Calculated properties

Crystal; Space group; Case; Theory; Remark; Result; observed
Y3RhPd2InSn2; Cm, monoclinic; neutral point defect Pd_Y (site 1 of 2), pure-element reservoirs, 27-atom supercell; MACE-MPA-0 (machine-learned potential); doubtful: it relaxed to a cell whose proportions differ from the given one's by over 8%; E_f 2.14 eV; -
MgLuAlO4; R3m, rhombohedral; -; BEEF-vdW; doubtful: it includes the strain energy of another functional's geometry; formation energy per atom -3.16 eV atom⁻¹; -
Na2MnSiO4; Pc, monoclinic; neutral point defect V_O (site 2 of 4), 32 atoms/cell; r²SCAN+rVV10; -; "net μ_spin per cell 20 μB; highest spin moment of any atom 4.175 μB"; -
Ag2RuBr6; R-3, rhombohedral; two-dimensional (2D) nanosheet, 1 monolayer; BEEF-vdW; -; cleavage energy 0.18 J m-2; -
Sr2Pd3AuGa4; P-4m2, tetragonal; point defect Zn_Ga (site 1 of 3), substituted fraction x = 1/16; r²SCAN+rVV10; -; density of states within about 0.4 eV of the Fermi energy 0.470 states/eV per atom; -
BaLaVO4; Cmcm; -; DFT (r2SCAN); -; "density ρ 6.507 g/cc; average distance from each atom to its closest neighbor 2.164 angstrom; a-axis lattice constant 5.534 angstrom; b-axis lattice constant 12.98 angstrom; cell parameter along the c axis 5.559 angstrom; mean Ba–neighbor distance (9 nearest neighbors) 2.747 angstrom"; -
CdZn5SSe5; P3m1, trigonal; point defect In_Zn (site 1 of 5), substituted fraction x = 1/15; hybrid DFT (HSE06); doubtful; "net μ_spin per cell 0.500 μB; highest spin moment of any atom 0.157 μB"; -
Ce2Si7(110); Cmmm, orthorhombic; 11.4 Å thick; DFT (r2SCAN); -; "average distance from each atom to its closest neighbor 2.600 angstrom; distance between the top and bottom atomic planes of the slab 10.76 angstrom; shortest interatomic contact 2.395 angstrom"; -
CoPdAs6; C2/m, monoclinic; neutral point defect V_As (site 2 of 4), pure-element reservoirs, 32-atom supercell; DFT (r2SCAN); -; E_f 1.81 eV; -
monoclinic AlNbO4; C2/m, monoclinic; point defect Hf_Al, substituted fraction x = 1/6; evGW0@r²SCAN; -; "theoretical widest band gap in the vicinity of the Fermi level 4.104 eV; theoretical energy of the lowest unoccupied state relative to the highest occupied state 1.273 eV"; -
PbMn2I6; C2/m, monoclinic; two-dimensional (2D) nanosheet, 2 monolayers; MS0; -; highest spin moment of any atom 4.524 μB; -
La2TaNbO8; P2, monoclinic; point defect Lu_La (site 1 of 2), substituted fraction x = 1/4; DFT-LDA; doubtful: it includes the strain energy of another functional's geometry; energy of substitution 0.29 eV; -
TaAuAg(110); P4/nmm, tetragonal; 8.1 Å thick; DFT (PBEsol); -; density of states within about 0.2 eV of the Fermi energy 0.661 states/eV per atom; -
TaCo4Al5(110); P4/mmm, tetragonal; 4.0 Å thick; hybrid DFT (HSE06); -; density of states within about 0.2 eV of the Fermi energy 0.409 states/eV per atom; -
MoVSe2Te2; P3m1; W substituting for Mo, 1 in 4; hybrid DFT (HSE06); -; "density of states within about 0.4 eV of the Fermi energy 0.093 states/eV per atom; spin polarization near the Fermi level 70.74 %; net μ_spin per cell 4 μB; highest spin moment of any atom 1.310 μB"; -
InAl2N2P; Cm, monoclinic; neutral point defect P_i, pure-element reservoirs, 36-atom supercell; r²SCAN+rVV10; -; E_f 3.77 eV; -
SrCu; Pnma, orthorhombic; point defect Hf_Sr (7-fold site), substituted fraction x = 1/16; hybrid DFT (HSE06); -; density of states within about 0.4 eV of the Fermi energy 0.524 states/eV per atom; -
β-PbO2; P42/mnm, tetragonal; point defect Ga_Pb, substituted fraction x = 1/8; DFT (PBEsol); -; energy of substitution -0.48 eV; -
Si11C; P3m1, trigonal; point defect B_C, substituted fraction x = 1/4; HSEsol; -; density of states within about 0.4 eV of the Fermi energy 0.067 states/eV per atom; -
Hf2TaS4Se2; C2/m, monoclinic; two-dimensional (2D) nanosheet, 2 monolayers; SCAN+rVV10; -; vacuum work function 5.25 eV; -
TiCo(100); Pnma, orthorhombic; 5.2 Å thick; DFT (PBEsol); -; density of states within about 0.2 eV of the Fermi energy 0.832 states/eV per atom; -
HfZr3CN3; Pm-3m; neutral N-on-C antisite, 32-atom cell, from the pure elements; hybrid DFT (HSE06); doubtful: it includes the strain energy of another functional's geometry; E_f -1.38 eV; -
Ni5Si(001); Pmmn, orthorhombic; 9.8 Å thick; DFT (r2SCAN); -; "density of states within about 0.2 eV of the Fermi energy 0.934 states/eV per atom; spin polarization near the Fermi level -45.20 %; highest spin moment of any atom 0.622 μB"; -
LiLa2FeO6; R-3, rhombohedral; neutral point defect V_La, pure-element reservoirs, 40-atom supercell; DFT (PBEsol); not the ground state; E_f 12.81 eV; -
SrPdZn; Pnma, orthorhombic; -; PET-OMat-S (machine-learned potential); -; "modulus of rigidity (Hill average) 20.79 GPa; E_Hill 54.96 GPa; isotropic Poisson ratio (VRH) 0.322; isotropic aggregate VP 3.553 km s⁻¹; vt (polycrystal) 1.822 km s⁻¹; elastic-constant Debye temperature TD 213.9 K"; -
UCu2Ge2(100); I4/mmm, tetragonal; 4.0 Å thick; HSE12; -; theoretical band gap 0.00 eV; bulk UCu2Ge2 (ThCr2Si2 type, I4/mmm): band gap 0 eV (a metal, no gap)
CaBiO2I(100); I4mm, tetragonal; 8.0 Å thick; HISS+SOC; -; theoretical lowest direct band-gap energy E_dir 2.968 eV; -
CuAlSTe(010); Cc, monoclinic; 11.9 Å thick; N12; -; IP 4.98 eV; -
Ti2AgAl3; Amm2; neutral Ag-on-Al antisite (site 2 of 3), 36-atom cell; DFT (PBEsol); -; "density of states within about 0.4 eV of the Fermi energy 0.661 states/eV per atom; spin polarization near the Fermi level -1.39 %; net μ_spin per cell 1.961 μB; highest spin moment of any atom 0.284 μB"; -
LiF2H; P63/mmc, hexagonal; neutral point defect H_i, 32 atoms/cell; hybrid DFT (HSE06); -; "theoretical widest band gap in the vicinity of the Fermi level 5.148 eV; theoretical energy of the lowest unoccupied state relative to the highest occupied state 5.148 eV; net μ_spin per cell 1 μB; highest spin moment of any atom 0.398 μB"; -
Hf2Pt2S3Se5; -; neutral Se vacancy (site 3 of 3) in a sheet, 36-atom cell; DFT (PBEsol); doubtful; EA 5.30 eV; -
barite-type KBF4(100); -; 13.0 Å thick; rev-vdW-DF2; doubtful: it includes the strain energy of another functional's geometry; E_surf 0.31 J m-2; -